Simulation summary

* ScGaP₂ [P3m1, trigonal]: RPBE m_h* (harmonic average over directions) 0.342 m₀
* VSiC2 [P3m1]: PBE G_H 102.6 GPa, Young's modulus (Voigt–Reuss–Hill average) 264.0 GPa, elastic tensor component C11 372.9 GPa, elastic tensor component C12 128.3 GPa, elastic tensor component C13 119.5 GPa, elastic tensor component C33 369.2 GPa
* Fe2IrNi5 [I4/mmm], at 8 GPa: PBE volume 11 A^3/atom
* ScGa2AlO6 [R3], -2.25% biaxial strain in the (0001) plane, other dimensions held: PBE calculated bandgap 4.7 eV
* WAg [Pm3̄m, cubic]: PBE enthalpy of formation 1.2 eV per atom
* lanthanum copper oxytelluride [P4/nmm, tetragonal]: PBEsol (remark: doubtful) static ε_r 22
* SnPtS₂Se₂, ultrathin sheet, +1.6% biaxial strain in its plane: PBE m_h* (harmonic average over directions) 0.425 m₀, ΔE vs. the undeformed cell 5.302 meV/atom, mean normal membrane stress (tension positive) 1.386 N/m
* B₆N₅P [Cm, monoclinic]: r2SCAN compression modulus 317 GPa